With SevenNet-l3i5 (machine-learned potential), we obtain for In2Al4As5P (P3m1) a bulk elastic modulus of 59 GPa.
Calculations on C7H5AtO2 (P21) with rVV10 yield a bulk elastic modulus of 16 GPa.
Calculations on LaMnOTe2 (C2/m) with PET-OMat-S (machine-learned potential) yield a bulk elastic modulus of 59 GPa.
With r2SCAN, we obtain for HfSnO4 (Cmmm) a bulk elastic modulus of 220 GPa.
With PET-OMat-S (machine-learned potential), we obtain for NbNi2Si3 (R3m) a bulk elastic modulus of 157 GPa.
With PET-OMAD-S (machine-learned potential), we obtain for Pb2HgSnTe4 (R3m) a bulk elastic modulus of 42 GPa.
Calculations on BaTeH6 (C2) with PBEsol yield a bulk elastic modulus of 23 GPa.
Calculations on chalcopyrite-type CuPN2 with r2SCAN yield a bulk elastic modulus of 224 GPa.